formula & space group & system & theory & remark & on-site IFC along the stiffest principal axis (rest of the lattice fixed) [eV/Å²] & self-force constant along the middle principal axis with the rest of the lattice frozen [eV/Å²] & self-force constant along the softest principal axis with the rest of the lattice frozen [eV/Å²] \\
\hline
indium phosphide & - & defect pair of a P antisite on the In site and a P antisite on the In site, charge -2, C1 symmetry, atom: one of the defect's two P, with 3 P as neighbours & DFT-r2SCAN & further local modes may be missing & 16.7 & 14.9 & 7.34 \\
β-gallium oxide & - & defect pair of a Zr dopant on a Ga site and a Be dopant on a Ga site, charge 0, at a 4-fold site of Ga and a 6-fold site of Ga, C1 symmetry, atom: the defect's Be, with 4 O as neighbours & DFT-r2SCAN & - & 15.7 & 10.8 & 8.45 \\
rutile SnO2 & P42/mnm & C on O's site, charge -1, C2v symmetry, atom: the defect's C, with 3 Sn as neighbours & DFT-r2SCAN & - & 33.9 & 21.3 & 4.62 \\
gallium nitride & - & defect pair of a Mg dopant on a Ga site and a Ge dopant on a Ga site, charge 0, C1 symmetry, atom: the defect's Mg, with 4 N as neighbours & DFT-r2SCAN & - & 14.9 & 13.8 & 12.6 \\
polar orthorhombic hafnium oxide & Pca21 & defect pair of a native O interstitial and a Si dopant on a Hf site, charge 0, C1 symmetry, atom: the defect's Si, with 6 O as neighbours & DFT-r2SCAN & the structure may be metastable in r2SCAN & 37.3 & 21.4 & 16.5 \\
m-zirconia & - & defect pair of a Hf dopant on a Zr site and a C dopant on an O site, charge +4, at a 3-fold site of O, C1 symmetry, atom: the defect's C, with 2 O and 2 Zr as neighbours & DFT-r2SCAN & the structure may be metastable in r2SCAN & 51.4 & 42.1 & 12.2 \\
CuAu-I ordered InGaAs2 & - & defect pair of a C dopant on an As site and a C dopant on an As site, In and Ga in alternate (001) planes (the real alloy is mostly random), charge +2, C1 symmetry, atom: one of the defect's two C, with 1 C and 1 Ga as neighbours & DFT-r2SCAN & - & 79.8 & 3.00 & 1.87 \\
gallium arsenide & - & defect pair of the Ga vacancy and a S dopant on an As site, charge -2, C3v symmetry, atom: the defect's S, with 3 Ga as neighbours & DFT-r2SCAN & - & 8.69 & 8.68 & 4.09 \\
aluminum nitride & - & defect pair of an interstitial H atom and a C dopant on a N site, charge +4, C1 symmetry, atom: the defect's C, with 1 H, 2 N and 2 Al as neighbours & DFT-r2SCAN & the structure may be metastable in r2SCAN & 53.8 & 28.2 & 12.3 \\
rhombohedral LaAlO3 & R-3c & Si on Al's site next to a vacancy of Al, charge -2, C1 symmetry, atom: the defect's Si, with 6 O as neighbours & DFT-r2SCAN & - & 35.6 & 21.6 & 21.4 \\
zirconium silicate & I41/amd & defect pair of a P dopant on a Si site and a N dopant on an O site, charge 0, Cs symmetry, atom: the defect's P, with 1 N and 3 O as neighbours & DFT-r2SCAN & - & 69.2 & 52.8 & 45.9 \\
A-type lanthanum oxide & - & defect pair of a native O interstitial and an Y dopant on a La site, charge +2, at a 4-fold site of O, C1 symmetry, atom: the other of the defect's two O, with 1 O, 1 Y and 3 La as neighbours & DFT-r2SCAN & the structure may be metastable in r2SCAN & 25.5 & 10.2 & 1.76 \\
gallium phosphide & - & defect pair of an interstitial H atom and a N dopant on a P site, charge -1, C2v symmetry, atom: the defect's N, with 4 Ga and 1 H as neighbours & DFT-r2SCAN & the cell may be too small & 14.1 & 13.8 & 8.38 \\
zinc telluride & - & P dopant on a Te site, charge -1, Td symmetry, atom: the defect's P, with 4 Zn as neighbours & DFT-r2SCAN & - & 11.0 & 11.0 & 11.0 \\
cubic diamond (carbon) & - & defect pair of substitutional Sn and substitutional B, charge 0, C3v symmetry, atom: the defect's B, with 3 C and 1 Sn as neighbours & DFT-r2SCAN & - & 43.6 & 42.7 & 42.0 \\
cubic scandium oxide & - & Al dopant on a Sc site, charge -1, C1 but nearly S6 symmetry, atom: the defect's Al, with 6 O as neighbours & DFT-r2SCAN & - & 16.9 & 13.8 & 11.3 \\